{"formula": "Sr3P2", "sg": "P-3m1, trigonal", "case": "neutral H at an interstitial site, 30-atom cell", "xc": "GGA-PBEsol", "maximum host-atom displacement [Å]": 0.325}
{"formula": "UIrGa5", "sg": "P4/mmm, tetragonal", "case": "neutral vacant Ir site, 28-atom cell", "xc": "r²SCAN", "spin polarization near the Fermi level [%]": 15.10, "maximum local spin moment [Bohr magnetons]": 2.199}
{"formula": "ordered PbHf0.5Ti0.5O3", "sg": "Cm, monoclinic", "case": "neutral Pb self-interstitial, 30-atom cell, from the pure elements", "xc": "MACE-MPA-0 (machine-learned potential)", "remark": "doubtful: the cell, or its vacuum, may be too small for this result", "E_f [eV]": 5.86}
{"formula": "CaMnRuSi2", "sg": "I-4m2, tetragonal", "case": "(100) slab, 7.9 Å film", "xc": "HSE", "density of states N(E) averaged over approximately EF ± 0.2 eV [states/eV per atom]": 0.362, "spin polarization near the Fermi level [%]": -25.54, "maximum local spin moment [Bohr magnetons]": 4.010}
{"formula": "CePd2Ge2", "sg": "I4/mmm, tetragonal", "case": "In atom occupying a Ge lattice site, 25% In", "xc": "DFT-LDA", "net μ_spin per cell [Bohr magnetons]": 1.468, "maximum local spin moment [Bohr magnetons]": 0.660}
{"formula": "CaCu2As2", "sg": "P-3m1", "xc": "vdW-DF2", "density of states N(E) averaged over approximately EF ± 0.4 eV [states/eV per atom]": 0.656}
{"formula": "CaMnFeGe2", "sg": "I-4m2, tetragonal", "xc": "HSE", "computed Eg [eV]": 0.00}
{"formula": "Mg6ZnO7", "sg": "I4/mmm, tetragonal", "xc": "GGA-PBEsol", "elastic stiffness constant C13 [GPa]": 101.0, "elastic stiffness constant C33 [GPa]": 293.2, "elastic stiffness constant C44 [GPa]": 134.3, "ν_VRH": 0.212}
{"formula": "NaCl-type ScS", "xc": "GGA-PBEsol", "unit cell dimension a [Å]": 5.147, "observed": "a = 5.165 Å (NaCl type)"}
{"formula": "Pb4Cd3SnSe8", "sg": "Pm, monoclinic", "case": "neutral Li at an interstitial site, 32-atom cell, from the pure elements", "xc": "r²SCAN", "E_f [eV]": -0.37}
{"formula": "WAlO4", "sg": "C2/m, monoclinic", "case": "B atom occupying an O lattice site (site 2 of 3), 1 in 24", "xc": "DFT-LDA", "net μ_spin per cell [Bohr magnetons]": 1, "maximum local spin moment [Bohr magnetons]": 0.618}
{"formula": "V2CoNi2Si4", "sg": "P3m1, trigonal", "case": "Cu atom occupying a Ni lattice site (next to 2 Si and 6 V), 1 in 8", "xc": "GGA-PBEsol", "density of states N(E) averaged over approximately EF ± 0.4 eV [states/eV per atom]": 0.671, "spin polarization near the Fermi level [%]": -3.18, "net μ_spin per cell [Bohr magnetons]": 1.309, "maximum local spin moment [Bohr magnetons]": 0.638}